First-principles data

r²SCAN gives monoclinic La8Ag2In [C2/m] an In 5s PDOS per atom integrated over occupied states of 1.2, an indium 5s band centre (filled states only, Fermi level at zero) of -5.29 eV, an In 5p PDOS per atom integrated over occupied states of 2.2 and an indium 5p band centre (filled states only, Fermi level at zero) of -1.28 eV.

r²SCAN gives monoclinic Na3H2F [C2/c] a H 1s PDOS per atom integrated over occupied states of 1.6, a hydrogen 1s band centre (filled states only, valence band top at zero) of -0.79 eV, a F 2p PDOS per atom integrated over occupied states of 5.8 and a fluorine 2p band centre (filled states only, valence band top at zero) of -3.77 eV.

r²SCAN gives Sr13Al6Si8O [C2/m] an Al 3p PDOS per atom integrated over occupied states of 2.5, an aluminum 3p band centre (filled states only, Fermi level at zero) of -2.54 eV, a Si 3p PDOS per atom integrated over occupied states of 3.9, a silicon 3p band centre (filled states only, Fermi level at zero) of -1.49 eV, an O 2p PDOS per atom integrated over occupied states of 5.4 and an oxygen 2p band centre (filled states only, Fermi level at zero) of -3.72 eV.

r²SCAN gives IrCu6Zn10 [P-31m] an Ir 5d PDOS per atom integrated over occupied states of 8.6, an iridium 5d band centre (filled states only, Fermi level at zero) of -2.16 eV, a Cu 3d PDOS per atom integrated over occupied states of 9.8, a copper 3d band centre (filled states only, Fermi level at zero) of -3.37 eV, a Zn 3d PDOS per atom integrated over occupied states of 10 and a zinc 3d band centre (filled states only, Fermi level at zero) of -7.65 eV.

r²SCAN predicts that orthorhombic LaYFe10 [Pmmm] has a Fe 3d PDOS per atom integrated over occupied states of 6.7 and an iron 3d band centre (filled states only, Fermi level at zero) of -2.45 eV.

r2SCAN+rVV10 gives orthorhombic Rb2NaNbSe4 [Fddd] a Rb 4p PDOS per atom integrated over occupied states of 6.0, a rubidium 4p band centre (filled states only, valence band top at zero) of -10.35 eV, a Nb 4d PDOS per atom integrated over occupied states of 4.0, a Se 4p PDOS per atom integrated over occupied states of 4.8 and a selenium 4p band centre (filled states only, valence band top at zero) of -1.36 eV.

r²SCAN predicts that Ta5Nb4Pd2 [C2/m] has a Ta 5d PDOS per atom integrated over occupied states of 4.0, a tantalum 5d band centre (filled states only, Fermi level at zero) of -2.09 eV, a Nb 4d PDOS per atom integrated over occupied states of 4.3, a niobium 4d band centre (filled states only, Fermi level at zero) of -1.92 eV, a Pd 4d PDOS per atom integrated over occupied states of 9.1 and a palladium 4d band centre (filled states only, Fermi level at zero) of -4.08 eV.

r2SCAN+rVV10 predicts that orthorhombic Ba2Te2Se5 [Imma] has a Ba 5p PDOS per atom integrated over occupied states of 6.0, a barium 5p band centre (filled states only, Fermi level at zero) of -13.56 eV, a Te 5s PDOS per atom integrated over occupied states of 1.9, a tellurium 5s band centre (filled states only, Fermi level at zero) of -11.82 eV, a Te 5p PDOS per atom integrated over occupied states of 3.6 and a Se 4p PDOS per atom integrated over occupied states of 4.8.

r²SCAN gives Sr2IO6 [P4/mnc] an I 5p PDOS per atom integrated over occupied states of 1.3, an iodine 5p band centre (filled states only, Fermi level at zero) of -5.49 eV, an O 2p PDOS per atom integrated over occupied states of 5.0 and an oxygen 2p band centre (filled states only, Fermi level at zero) of -1.98 eV.

r²SCAN predicts that cubic Fe2CuAl [F-43m] has a Fe 3d PDOS per atom integrated over occupied states of 6.8, an iron 3d band centre (filled states only, Fermi level at zero) of -2.50 eV, a Cu 3d PDOS per atom integrated over occupied states of 9.7, a copper 3d band centre (filled states only, Fermi level at zero) of -3.85 eV, an Al 3p PDOS per atom integrated over occupied states of 2.8 and an aluminum 3p band centre (filled states only, Fermi level at zero) of -3.79 eV.

r²SCAN gives orthorhombic Ag3InGa2 [Pmmn] an Ag 4d PDOS per atom integrated over occupied states of 9.8, a silver 4d band centre (filled states only, Fermi level at zero) of -5.41 eV, an In 5s PDOS per atom integrated over occupied states of 1.2, an indium 5s band centre (filled states only, Fermi level at zero) of -5.69 eV, an In 5p PDOS per atom integrated over occupied states of 2.2 and an indium 5p band centre (filled states only, Fermi level at zero) of -4.02 eV.

r²SCAN gives rhombohedral MgZrO3 [R-3] a Zr 4d PDOS per atom integrated over occupied states of 1.8, a zirconium 4d band centre (filled states only, valence band top at zero) of -2.55 eV, an O 2p PDOS per atom integrated over occupied states of 5.1 and an oxygen 2p band centre (filled states only, valence band top at zero) of -1.57 eV.

r²SCAN predicts that monoclinic V2Ga3Al4 [C2/m] has an Al 3p PDOS per atom integrated over occupied states of 2.1 and an aluminum 3p band centre (filled states only, Fermi level at zero) of -4.34 eV.

r2SCAN+rVV10 gives C14H10O4Sn [P-1] a C 2p PDOS per atom integrated over occupied states of 2.8, a carbon 2p band centre (filled states only, valence band top at zero) of -5.46 eV, an O 2p PDOS per atom integrated over occupied states of 4.7 and an oxygen 2p band centre (filled states only, valence band top at zero) of -4.04 eV.

r2SCAN+U predicts that TaV(PO4)3 [R3c] has a Ta 5d PDOS per atom integrated over occupied states of 2.3, a tantalum 5d band centre (filled states only, valence band top at zero) of -5.96 eV, a V 3d PDOS per atom integrated over occupied states of 2.9, a vanadium 3d band centre (filled states only, valence band top at zero) of -3.92 eV, a P 3p PDOS per atom integrated over occupied states of 1.0 and a phosphorus 3p band centre (filled states only, valence band top at zero) of -6.41 eV.

r2SCAN+U predicts that triclinic CoTi3Sn2(PO4)6 [P1] has a Sn 5p PDOS per atom integrated over occupied states of 0.9, a tin 5p band centre (filled states only, valence band top at zero) of -3.54 eV, a P 3p PDOS per atom integrated over occupied states of 1.0, a phosphorus 3p band centre (filled states only, valence band top at zero) of -6.00 eV, an O 2p PDOS per atom integrated over occupied states of 5.0 and an oxygen 2p band centre (filled states only, valence band top at zero) of -3.79 eV.